Relaxed structures from a DFT study of an Al vacancy near the interface of SiO2 on the polar faces of Al0.25Ga0.75N

They can include metastable forms and reference structures, such as a clean host or a free molecule. Learned potentials proposed many of the starting structures, and made any amorphous part.

A periodic cell (Al19Ga59H6N75O73Si33, charge +1), relaxed in r2SCAN:
265
Lattice="11.4786 0 0 -0.4415 11.4701 0 0.8757 -0.6175 24.9292" pbc="T T T"
N 2.284 8.874 0.428
N 8.554 7.214 0.496
N 6.403 4.726 0.608
N 3.086 5.622 0.65
N 4.63 11.18 0.563
N 9.406 4.2 0.675
N 0.179 6.47 0.708
N 10.76 9.601 0.842
N 7.832 10.434 0.797
N 1.886 0.438 0.86
N 10.387 1.172 0.917
N 7.241 1.924 0.858
N 1.025 3.403 0.868
N 5.489 8.127 0.931
N 4.134 2.724 0.953
Ga 4.043 9.448 1.137
Ga 3.738 0.894 1.325
Ga 11.165 4.727 1.346
Ga 8.032 5.469 1.266
Ga 1.954 7.062 1.273
Ga 10.329 7.745 1.253
Ga 7.36 8.628 1.25
Al 1.051 10.094 1.292
Ga 6.798 0.111 1.351
Ga 9.025 2.428 1.396
Al 9.51 10.907 1.444
Al 0.599 1.669 1.469
Ga 5.899 3.176 1.515
Ga 2.79 3.964 1.478
Al 5.408 7.948 2.953
N 4.067 9.279 3.142
N 8.03 5.466 3.242
N 10.283 7.735 3.224
N 7.21 8.515 3.195
N 1.1 9.997 3.205
N 6.778 0.098 3.296
N 3.729 0.871 3.295
N 0.629 1.653 3.33
N 8.977 2.421 3.344
N 11.173 4.704 3.291
N 1.979 7.023 3.258
N 9.447 10.812 3.313
N 5.911 3.224 3.42
N 2.811 4.005 3.395
N 5.011 6.257 3.55
Ga 1.953 0.337 3.888
Ga 10.324 1.136 3.938
Ga 9.394 4.224 3.927
Al 3.252 5.764 3.948
Ga 0.169 6.495 3.883
Ga 8.505 7.243 3.888
Al 2.396 8.771 3.874
Ga 10.784 9.517 3.871
Ga 7.657 10.275 3.915
Ga 4.577 11.013 3.909
Ga 7.216 1.882 3.97
Ga 4.126 2.661 3.971
Ga 1.026 3.442 3.964
Al 6.333 4.99 3.96
N 1.937 0.335 5.832
N 8.532 7.235 5.846
N 2.399 8.733 5.805
N 10.774 9.511 5.819
N 10.316 1.108 5.872
N 7.196 1.821 5.904
N 4.117 2.639 5.906
N 0.987 3.434 5.892
N 9.444 4.21 5.876
N 6.338 4.938 5.859
N 3.211 5.733 5.855
N 0.187 6.448 5.859
N 7.625 10.295 5.873
N 4.598 10.994 5.877
N 5.414 7.973 5.998
Al 1.924 6.98 6.438
Al 4.118 9.254 6.448
Al 6.764 0.069 6.483
Ga 3.7 0.828 6.485
Ga 0.613 1.612 6.484
Ga 8.981 2.392 6.464
Ga 5.903 3.157 6.511
Ga 2.77 3.938 6.478
Al 11.183 4.693 6.464
Ga 8.087 5.455 6.53
Ga 4.999 6.187 6.529
Ga 10.309 7.74 6.462
Ga 7.195 8.491 6.484
Ga 1.055 10.027 6.461
Ga 9.431 10.776 6.452
N 1.927 6.949 8.339
N 6.761 0.091 8.382
N 3.672 0.87 8.441
N 0.649 1.562 8.428
N 8.978 2.372 8.385
N 2.805 3.898 8.412
N 11.183 4.658 8.351
N 10.278 7.761 8.415
N 4.17 9.222 8.377
N 1.066 10.082 8.43
N 9.439 10.755 8.392
N 5.866 3.202 8.462
N 8.037 5.429 8.485
N 5.052 6.21 8.537
N 7.139 8.466 8.477
Ga 2.373 8.745 8.935
Ga 10.31 1.089 8.986
Ga 7.211 1.89 9.036
Al 4.115 2.656 8.956
Ga 1.027 3.374 9.05
Ga 9.419 4.15 9.031
Ga 0.119 6.452 8.953
Ga 7.662 10.276 9.008
Ga 4.561 11.033 9.037
Al 1.959 0.355 9.062
Ga 3.264 5.663 9.054
Ga 8.522 7.223 9.107
Al 5.414 7.985 9.148
Ga 10.78 9.528 9.087
Al 6.32 4.925 9.153
N 4.083 2.713 10.793
N 10.299 1.1 10.89
N 9.435 4.084 10.943
N 0.15 6.478 10.879
N 2.36 8.671 10.868
N 7.694 10.27 10.926
N 1.993 0.376 11.012
N 7.255 1.895 10.986
N 0.988 3.293 10.996
N 3.195 5.702 11.041
N 4.532 11.008 11.024
N 6.317 4.908 11.111
N 8.531 7.225 11.053
N 5.34 8.061 11.148
N 10.831 9.562 11.094
Al 1.873 6.94 11.214
Ga 6.791 0.094 11.529
Ga 3.805 0.987 11.535
Ga 11.199 4.657 11.532
Al 0.55 1.52 11.577
Al 9.019 2.347 11.573
Ga 5.818 3.06 11.595
Ga 1.186 10.042 11.607
Ga 9.433 10.814 11.563
Ga 2.746 3.872 11.667
Ga 8.153 5.387 11.669
Ga 10.328 7.727 11.738
Ga 7.208 8.523 11.694
Al 3.944 9.321 11.665
Ga 4.973 6.197 11.81
O 5.062 1.936 13.035
O 2.655 9.756 13.109
O 11.712 0.928 13.191
H 2.787 3.753 13.187
O 6.946 -0.095 13.296
O 9.309 2.11 13.264
O 11.392 5.137 13.268
H 10.487 7.825 13.266
O 8.699 5.224 13.379
O 7.533 8.885 13.459
O 4.994 6.008 13.631
O 9.089 11.011 13.741
Si 10.296 1.059 13.975
Si 7.504 10.379 14.05
Si 10.088 5.22 14.199
Si 5.198 2.244 14.648
O 3.261 7.677 14.566
Si 2.997 9.261 14.675
O 6.376 3.387 14.755
O 4.396 10.015 14.891
Si 4.126 6.343 14.95
O 3.724 2.697 15.139
O 10.156 3.984 15.226
O 2.982 5.213 15.225
O 10.088 6.543 15.168
O 10.62 1.437 15.509
O 5.605 0.989 15.566
O 6.918 10.448 15.567
O 1.147 3.214 15.677
Si 2.68 3.732 15.813
O 1.891 9.516 15.822
O 7.741 5.581 15.867
Si 5.368 10.885 15.851
Si 11.064 2.933 16.022
Si 7.108 4.065 16.049
O 5.015 6.588 16.323
Si 8.93 6.661 16.28
O 8.628 8.259 16.505
O 10.92 9.638 16.638
O 8.124 3.006 16.729
O 5.901 4.27 17.117
Si 0.964 9.368 17.164
Si 9.469 9.382 17.341
O 4.871 10.523 17.336
O 2.966 3.773 17.38
O 10.611 3.052 17.583
Si 5.564 5.764 17.649
O 8.615 10.738 17.616
O 9.447 6.166 17.734
O 1.062 7.907 17.907
Si 9.05 2.959 18.072
O 1.439 10.506 18.238
O 6.898 6.276 18.47
Si 3.114 4.596 18.739
O 4.367 5.63 18.716
O 9.866 8.896 18.84
Si 8.462 0.027 18.945
O 8.855 1.581 18.868
Si 8.405 5.771 18.913
Si 4.919 10.983 18.886
O 1.804 5.516 18.973
O 6.887 -0.094 19.148
O 4.471 0.862 19.079
O 8.553 4.158 19.06
Si 1.365 7.043 19.273
Si 1.685 -0.4 19.761
O 3.383 3.414 19.795
O 4.449 9.701 19.783
O 2.092 1.154 19.956
Si 3.575 1.832 20.043
O 2.591 7.786 20.018
Si 9.943 9.83 20.175
O 11.189 10.847 20.18
O 8.878 6.486 20.279
O 11.557 6.873 20.266
O 8.65 10.777 20.256
Si 3.27 9.079 20.712
O 2.151 10.244 20.814
Si 10.164 7.116 21.041
O 10.02 8.707 21.315
O 4.345 1.869 21.459
O 5.768 -0.293 22.075
O 3.661 8.62 22.237
Si 5.246 1.144 22.555
O 10.083 6.457 22.556
O 5.368 4.185 23.174
O 1.523 7.363 23.248
O 6.472 1.916 23.294
O 8.803 4.119 23.302
O 11.516 4.303 23.288
O 2.791 4.783 23.297
O 10.216 1.946 23.383
O 6.145 8.632 23.389
O 8.232 -0.526 23.489
O 1.578 0.936 23.495
Si 2.689 8.416 23.537
Ga 6.051 10.401 23.524
Ga 7.041 3.687 23.621
O 7.421 6.284 23.584
O 8.78 8.371 23.584
O 2.03 9.911 23.635
O 10.381 10.397 23.551
O 4.146 0.696 23.728
Ga 1.202 5.619 23.678
O 4.756 6.611 23.728
Si 8.985 6.785 23.698
Si 10.227 3.495 23.775
Si 4.26 5.076 23.848
Ga 11.316 0.631 23.859
Si 8.909 9.921 23.949
Si 2.735 -0.016 24.026
Si 6.194 7.242 24.119
H 11.58 9.065 24.749
H 8.067 1.287 24.761
H 1.954 2.773 24.773
H 5.075 2.152 24.867

A periodic cell (Al19Ga59H6N75O73Si33, charge +4, net moment 1 μB), relaxed in HSE06:
265
Lattice="11.4786 0 0 -0.4415 11.4701 0 0.8757 -0.6175 24.9292" pbc="T T T"
N 2.28 8.861 0.325
Ga 4.125 9.403 0.425
N 8.515 7.207 0.452
N 4.667 11.194 0.553
N 9.414 4.191 0.704
N 0.17 6.472 0.697
N 5.452 7.948 0.695
N 6.229 4.968 0.827
N 3.321 5.777 0.771
N 7.803 10.375 0.809
N 1.913 0.431 0.851
N 10.394 1.161 0.921
N 7.241 1.955 0.876
N 1.059 3.422 0.851
N 10.78 9.581 0.856
N 4.152 2.744 0.951
Ga 8.042 5.441 1.24
Ga 1.923 7.064 1.21
Ga 10.31 7.73 1.208
Ga 7.249 8.555 1.207
Al 1.082 10.091 1.229
Ga 6.826 0.13 1.317
Ga 3.756 0.901 1.265
Ga 11.173 4.719 1.317
Al 0.616 1.676 1.431
Ga 9.044 2.421 1.39
Ga 2.8 4.01 1.413
Al 5.026 6.266 1.426
Al 9.515 10.891 1.405
Ga 5.922 3.22 1.511
N 7.498 8.585 3.138
N 1.98 7.009 3.242
N 10.32 7.729 3.209
N 1.154 9.992 3.174
N 6.827 0.122 3.284
N 3.743 0.881 3.268
N 0.667 1.644 3.305
N 9.013 2.424 3.343
N 11.191 4.68 3.275
N 8.055 5.469 3.262
N 9.479 10.83 3.293
N 5.924 3.246 3.432
N 2.825 4.015 3.355
N 5.012 6.36 3.489
Ga 1.969 0.341 3.889
Ga 10.367 1.151 3.924
Ga 9.423 4.214 3.937
Ga 0.141 6.44 3.877
Ga 8.588 7.193 3.914
Ga 10.761 9.519 3.854
Ga 7.714 10.339 3.928
Ga 5.143 -0.059 4.047
Ga 7.279 1.946 3.98
Ga 4.132 2.718 3.967
Ga 1.04 3.426 3.951
Al 6.394 4.977 4.002
Al 3.177 5.725 3.974
Al 2.047 8.649 4.023
N 4.924 7.633 4.128
N 5.067 7.734 5.37
N 1.959 0.322 5.823
N 3.21 5.696 5.845
N 0.212 6.428 5.844
N 2.379 8.717 5.824
N 10.799 9.499 5.801
N 10.346 1.109 5.854
N 7.219 1.8 5.9
N 4.138 2.621 5.892
N 1.006 3.419 5.875
N 9.465 4.2 5.879
N 6.378 4.915 5.863
N 8.567 7.215 5.857
N 7.651 10.292 5.871
N 4.632 10.979 5.869
Al 4.09 9.264 6.413
Al 6.816 0.069 6.544
Ga 3.681 0.843 6.536
Ga 0.633 1.613 6.508
Ga 9.014 2.384 6.49
Ga 5.928 3.124 6.539
Ga 2.769 3.896 6.51
Al 11.204 4.667 6.487
Al 1.929 6.923 6.492
Ga 10.386 7.723 6.502
Ga 1.041 10.056 6.525
Ga 9.503 10.807 6.482
Ga 8.122 5.425 6.582
Ga 4.997 6.043 6.559
Ga 7.548 8.575 6.653
N 1.95 6.935 8.346
N 4.219 9.184 8.287
N 6.79 0.081 8.402
N 3.702 0.853 8.448
N 0.68 1.55 8.431
N 9.003 2.357 8.39
N 2.833 3.887 8.417
N 11.212 4.647 8.356
N 10.308 7.756 8.426
N 1.096 10.075 8.448
N 9.471 10.739 8.393
N 5.891 3.197 8.463
N 8.066 5.421 8.502
N 5.082 6.216 8.485
N 7.172 8.462 8.478
Ga 10.34 1.079 9.023
Al 4.143 2.65 8.991
Ga 0.144 6.435 9.002
Ga 2.408 8.729 8.951
Al 1.985 0.351 9.116
Ga 7.24 1.892 9.077
Ga 1.05 3.362 9.092
Ga 9.453 4.131 9.065
Ga 3.284 5.654 9.085
Ga 7.701 10.295 9.078
Ga 4.589 11.012 9.06
Al 6.352 4.917 9.184
Ga 8.569 7.19 9.178
Al 5.441 7.978 9.165
Ga 10.808 9.521 9.156
N 4.111 2.706 10.804
N 10.324 1.087 10.903
N 0.183 6.471 10.902
N 2.395 8.664 10.859
N 2.031 0.374 11.037
N 7.278 1.893 11.002
N 1.009 3.283 11.017
N 9.458 4.078 10.955
N 3.223 5.703 11.031
N 7.735 10.27 10.958
N 4.558 10.996 11.016
N 6.335 4.909 11.115
N 8.565 7.221 11.082
N 5.37 8.057 11.121
N 10.865 9.564 11.123
Al 1.901 6.937 11.253
Ga 6.82 0.089 11.556
Ga 3.846 0.99 11.584
Al 0.572 1.507 11.607
Al 9.052 2.343 11.594
Ga 5.839 3.058 11.623
Ga 11.216 4.647 11.58
Ga 2.77 3.867 11.686
Ga 8.181 5.378 11.706
Ga 7.239 8.518 11.718
Al 3.968 9.315 11.679
Ga 1.223 10.039 11.654
Ga 9.47 10.815 11.651
Ga 4.993 6.195 11.83
Ga 10.363 7.72 11.805
O 5.062 1.929 13.036
O 2.665 9.737 13.095
O 11.715 0.858 13.19
H 2.832 3.774 13.202
O 6.94 -0.109 13.31
O 9.347 2.091 13.269
O 11.4 5.155 13.291
H 10.563 7.848 13.319
O 8.716 5.216 13.398
O 7.529 8.882 13.473
O 4.981 6.048 13.635
O 9.083 11.001 13.735
Si 10.316 1.04 13.998
Si 7.49 10.369 14.073
Si 10.096 5.216 14.231
O 3.237 7.679 14.586
Si 5.189 2.247 14.662
Si 2.983 9.26 14.688
O 6.364 3.387 14.762
O 4.378 10.019 14.891
Si 4.114 6.349 14.968
O 3.711 2.69 15.124
O 10.167 3.961 15.226
O 2.988 5.203 15.219
O 10.084 6.532 15.197
O 10.648 1.422 15.519
O 5.598 0.986 15.558
O 6.895 10.439 15.578
O 1.15 3.21 15.692
Si 2.679 3.727 15.817
O 1.857 9.552 15.797
O 7.73 5.579 15.881
Si 5.347 10.888 15.855
Si 11.071 2.926 16.04
Si 7.099 4.067 16.062
O 5.004 6.588 16.333
Si 8.918 6.654 16.295
O 8.611 8.251 16.517
O 10.882 9.65 16.616
O 8.116 3.014 16.741
O 5.89 4.273 17.122
Si 0.925 9.396 17.133
Si 9.446 9.382 17.336
O 4.828 10.555 17.337
O 2.983 3.765 17.377
O 10.603 3.042 17.593
O 8.591 10.733 17.622
Si 5.553 5.761 17.658
O 9.427 6.168 17.753
O 1.046 7.933 17.862
Si 9.043 2.96 18.08
O 1.376 10.534 18.218
O 6.88 6.264 18.496
Si 3.096 4.608 18.723
O 4.353 5.632 18.722
O 9.868 8.911 18.837
Si 5.34 -0.453 18.879
Si 8.439 0.035 18.936
O 8.845 1.581 18.875
O 1.78 5.528 18.923
Si 8.387 5.76 18.921
O 6.865 -0.079 19.14
O 4.459 0.893 19.121
O 8.55 4.153 19.079
Si 1.349 7.054 19.206
Si 1.636 -0.375 19.735
O 3.332 3.441 19.806
O 4.428 9.731 19.779
O 2.066 1.165 19.967
Si 3.535 1.865 20.043
O 2.581 7.786 19.958
O 11.557 6.913 20.229
Si 9.916 9.851 20.16
O 11.15 10.879 20.198
O 8.87 6.483 20.291
O 8.61 10.775 20.256
Si 3.22 9.092 20.633
O 2.095 10.238 20.776
Si 10.165 7.147 20.987
O 9.986 8.727 21.313
O 4.283 1.934 21.491
O 5.774 -0.203 21.99
O 3.577 8.636 22.188
Si 5.218 1.203 22.533
O 10.133 6.499 22.534
O 1.424 7.359 23.222
O 6.463 1.9 23.341
O 5.321 4.096 23.34
O 11.473 4.281 23.298
O 7.444 6.278 23.304
O 10.172 1.921 23.436
O 2.756 4.772 23.415
Si 2.568 8.43 23.43
Ga 6.147 10.552 23.374
O 8.318 -0.53 23.472
O 1.567 0.962 23.544
O 8.765 4.122 23.457
O 4.776 6.561 23.5
O 5.906 8.733 23.537
Ga 1.158 5.603 23.634
Si 9.002 6.765 23.628
O 8.636 8.347 23.573
O 1.949 9.923 23.639
O 4.159 0.653 23.719
Ga 7.021 3.671 23.703
O 10.418 10.33 23.659
Ga 11.303 0.611 23.844
Si 10.208 3.472 23.812
Si 6.219 7.184 23.817
Si 4.224 5.079 23.878
Si 2.728 -0.011 24.007
Si 8.929 9.869 23.967
H 8.089 1.325 24.781
H 1.959 2.78 24.755
H 11.593 9.065 24.764
H 5.121 2.164 24.865

A periodic cell (Al19Ga59H6N75O73Si33, charge +3), relaxed in HSE06:
265
Lattice="11.4786 0 0 -0.4415 11.4701 0 0.8757 -0.6175 24.9292" pbc="T T T"
N 2.242 8.825 0.321
N 8.432 7.201 0.52
Ga 4.089 9.338 0.455
N 4.63 11.139 0.588
N 9.379 4.158 0.681
N 6.224 4.869 0.705
N 3.252 5.704 0.678
N 0.126 6.444 0.683
N 5.377 7.861 0.698
N 1.018 3.383 0.846
N 1.879 0.394 0.854
N 10.361 1.122 0.946
N 7.223 1.898 0.886
N 10.754 9.538 0.874
N 7.744 10.27 0.904
N 4.118 2.701 0.955
Ga 7.994 5.394 1.234
Ga 1.903 7.012 1.19
Ga 10.259 7.694 1.229
Al 1.054 10.053 1.238
Ga 3.724 0.865 1.282
Ga 11.137 4.689 1.307
Ga 6.795 0.091 1.352
Al 0.587 1.643 1.441
Ga 9.016 2.398 1.397
Ga 2.765 3.978 1.42
Al 4.973 6.111 1.411
Ga 7.094 8.483 1.36
Al 9.483 10.842 1.415
Ga 5.899 3.175 1.502
N 8.027 5.458 3.245
N 4.958 6.011 3.217
N 1.964 6.999 3.214
N 10.234 7.722 3.225
N 1.134 9.978 3.18
N 6.833 0.115 3.31
N 3.732 0.857 3.276
N 0.65 1.624 3.311
N 9.016 2.417 3.348
N 11.164 4.678 3.267
N 9.463 10.8 3.304
N 5.934 3.171 3.42
N 2.766 3.985 3.361
N 7.037 8.516 3.476
Ga 1.962 0.333 3.891
Ga 10.362 1.141 3.928
Ga 4.121 2.73 3.938
Ga 1.021 3.425 3.94
Ga 9.398 4.222 3.926
Al 6.288 4.985 3.89
Al 3.308 5.738 3.875
Ga 0.13 6.44 3.861
Ga 10.752 9.496 3.864
Ga 7.281 1.939 3.978
Ga 8.515 7.17 3.969
Al 2.051 8.631 3.997
Ga 7.731 10.385 3.99
Ga 5.144 -0.064 4.058
N 5.794 8.575 4.122
N 5.718 8.431 5.374
N 1.979 0.345 5.826
N 6.38 4.964 5.815
N 3.274 5.758 5.809
N 0.247 6.454 5.833
N 2.468 8.735 5.784
N 10.839 9.51 5.807
N 10.371 1.124 5.86
N 7.249 1.84 5.908
N 4.147 2.664 5.881
N 1.014 3.444 5.874
N 9.478 4.221 5.874
N 8.613 7.222 5.889
N 7.715 10.361 5.91
N 4.647 11.073 5.904
Al 4.17 9.325 6.389
Ga 3.7 0.888 6.532
Ga 0.65 1.633 6.5
Ga 9.043 2.406 6.483
Ga 5.947 3.146 6.507
Ga 2.777 3.931 6.474
Al 11.218 4.699 6.472
Al 1.974 6.954 6.458
Ga 10.393 7.739 6.498
Ga 7.389 8.545 6.529
Ga 1.086 10.069 6.505
Ga 9.529 10.813 6.492
Al 6.852 0.115 6.551
Ga 8.13 5.446 6.562
Ga 4.979 5.916 6.618
N 11.231 4.674 8.348
N 1.977 6.962 8.325
N 4.25 9.213 8.276
N 6.815 0.109 8.41
N 0.701 1.575 8.43
N 9.028 2.381 8.389
N 5.91 3.227 8.446
N 2.852 3.92 8.397
N 10.337 7.777 8.427
N 7.186 8.48 8.439
N 1.13 10.094 8.434
N 9.507 10.762 8.405
N 3.719 0.886 8.45
N 8.08 5.438 8.492
N 5.1 6.23 8.495
Ga 2.444 8.753 8.928
Ga 10.361 1.101 9.016
Al 4.161 2.681 8.975
Ga 0.167 6.461 8.985
Ga 7.726 10.289 9.037
Ga 4.611 11.041 9.044
Al 2.006 0.374 9.102
Ga 7.262 1.917 9.064
Ga 1.068 3.388 9.074
Ga 9.472 4.16 9.052
Ga 3.287 5.68 9.084
Ga 8.575 7.231 9.133
Al 5.476 8.01 9.145
Ga 10.839 9.538 9.139
Al 6.384 4.932 9.186
N 4.131 2.733 10.793
N 2.419 8.688 10.843
N 10.343 1.112 10.9
N 9.479 4.103 10.947
N 0.208 6.491 10.894
N 7.753 10.287 10.932
N 2.048 0.394 11.03
N 7.295 1.917 10.995
N 1.03 3.307 11.006
N 3.241 5.727 11.03
N 4.574 11.017 11.007
N 6.355 4.928 11.115
N 8.583 7.242 11.053
N 5.389 8.075 11.113
N 10.889 9.583 11.114
Al 1.922 6.965 11.239
Ga 6.843 0.104 11.529
Ga 3.862 1.012 11.561
Al 0.59 1.531 11.596
Al 9.068 2.367 11.582
Ga 5.858 3.077 11.616
Ga 11.238 4.671 11.568
Ga 1.243 10.056 11.638
Ga 9.486 10.832 11.616
Ga 2.788 3.888 11.676
Ga 8.205 5.406 11.689
Ga 7.263 8.538 11.694
Al 3.99 9.333 11.664
Ga 5.016 6.218 11.822
Ga 10.377 7.739 11.78
O 5.071 1.951 13.033
O 2.675 9.732 13.097
O 11.733 0.899 13.188
H 2.849 3.791 13.194
O 6.95 -0.094 13.289
O 9.353 2.115 13.261
O 11.403 5.164 13.289
H 10.561 7.851 13.299
O 8.72 5.242 13.392
O 7.546 8.901 13.454
O 4.996 6.056 13.632
O 9.096 11.023 13.721
Si 10.325 1.061 13.982
Si 7.505 10.388 14.05
Si 10.098 5.23 14.226
O 3.258 7.68 14.598
Si 5.194 2.253 14.659
Si 2.987 9.259 14.691
O 6.368 3.393 14.775
O 4.374 10.029 14.904
Si 4.133 6.349 14.968
O 3.715 2.691 15.131
O 10.168 3.975 15.225
O 3.003 5.206 15.216
O 10.087 6.537 15.207
O 10.649 1.435 15.509
O 5.604 0.99 15.554
O 6.909 10.451 15.557
O 1.153 3.222 15.69
Si 2.685 3.733 15.817
O 1.852 9.525 15.802
O 7.74 5.569 15.895
Si 5.363 10.893 15.852
Si 11.072 2.935 16.033
Si 7.106 4.06 16.076
O 5.022 6.576 16.338
Si 8.925 6.647 16.309
O 8.604 8.241 16.534
O 10.876 9.635 16.632
O 8.123 3.002 16.749
O 5.901 4.264 17.142
Si 0.921 9.372 17.142
O 4.872 10.551 17.34
O 2.98 3.78 17.379
Si 9.439 9.371 17.355
O 10.609 3.042 17.589
O 8.58 10.72 17.639
Si 5.563 5.755 17.671
O 9.435 6.163 17.768
O 1.027 7.912 17.883
Si 9.053 2.952 18.086
O 1.379 10.513 18.218
O 6.89 6.256 18.51
Si 3.101 4.605 18.736
O 4.356 5.632 18.729
Si 5.349 -0.464 18.887
O 8.86 1.571 18.879
Si 8.399 5.754 18.941
O 9.857 8.897 18.854
Si 8.443 0.027 18.958
O 1.784 5.52 18.954
O 4.455 0.876 19.104
O 8.561 4.145 19.084
O 6.869 -0.076 19.173
Si 1.336 7.043 19.237
Si 1.638 -0.383 19.732
O 3.352 3.424 19.8
O 4.428 9.717 19.776
O 2.058 1.163 19.937
Si 3.535 1.845 20.037
O 2.568 7.794 19.967
Si 9.918 9.833 20.179
O 11.156 10.858 20.199
O 8.878 6.468 20.315
O 11.55 6.892 20.268
O 8.618 10.768 20.275
Si 3.22 9.092 20.649
O 2.109 10.253 20.778
Si 10.161 7.129 21.042
O 9.993 8.716 21.336
O 4.272 1.88 21.483
O 5.763 -0.254 22.017
O 3.561 8.63 22.197
Si 5.197 1.156 22.543
O 10.102 6.497 22.594
O 1.412 7.32 23.202
O 5.302 4.07 23.254
O 11.448 4.24 23.277
O 2.716 4.733 23.304
O 7.408 6.242 23.318
O 6.426 1.857 23.355
O 10.152 1.874 23.425
O 8.751 4.073 23.372
Si 2.548 8.395 23.438
Ga 6.092 10.512 23.439
O 1.521 0.906 23.54
O 4.731 6.522 23.462
O 8.266 -0.568 23.582
Ga 1.135 5.562 23.622
O 8.575 8.323 23.573
O 5.865 8.69 23.561
O 1.907 9.882 23.637
O 4.119 0.607 23.712
Ga 6.999 3.641 23.697
Si 8.944 6.751 23.677
Si 10.176 3.433 23.783
Si 4.18 5.022 23.807
Si 6.167 7.133 23.83
O 10.352 10.279 23.762
Ga 11.261 0.565 23.88
Si 2.69 -0.055 24.012
Si 8.862 9.807 24.056
H 8.078 1.265 24.791
H 1.919 2.74 24.751
H 11.568 9.02 24.784
H 5.089 2.127 24.87
